DFT results

Formula	Case	Theory	Nearest-neighbor distance averaged over all atoms [angstrom]	Vertical distance between the top and bottom atoms [angstrom]	Nearest-neighbor distance between a substituted site and the rest of the film [angstrom]
InNi2Lu2	film with its surfaces parallel to the (100) planes, ca. 7 Å thick, outermost lutetium exchanged for lanthanum	GGA-PBEsol	2.598	6.441	2.754